KLa2Au4 (I4/mmm) by DFT-r2SCAN (remark: with spin-orbit coupling) -> E_hull (compound itself excluded from the hull) 69 meV per atom
GaTaW8Se3S15 (P3m1) by r²SCAN+rVV10 (remark: with spin-orbit coupling) -> E_hull (compound itself excluded from the hull) 51 meV per atom
CsRbWMo2Tc3Sb3Se3 (P2_1/m) by r²SCAN+rVV10 -> E_hull (compound itself excluded from the hull) 50 meV per atom, E_coh 4.67 eV atom⁻¹, density of states at the Fermi level 0.31 per eV per atom
La4Gd12Al16O47 (Pm) by DFT-r2SCAN -> E_hull (compound itself excluded from the hull) 24 meV per atom
YbBe2N2 (I4/mcm) by DFT-r2SCAN (remark: with spin-orbit coupling) -> E_hull (compound itself excluded from the hull) 37 meV per atom
V14N15 (R-3m) by DFT-r2SCAN -> E_hull (compound itself excluded from the hull) 58 meV per atom, density of states at the Fermi level 0.25 per eV per atom
Cu2Mg10Zn13Te24 (Pm) by DFT-r2SCAN -> E_hull (compound itself excluded from the hull) 31 meV per atom
CsTa8B2Te8 (P4/m) by DFT-r2SCAN -> E_hull (compound itself excluded from the hull) -23 meV per atom, density of states at the Fermi level 0.43 per eV per atom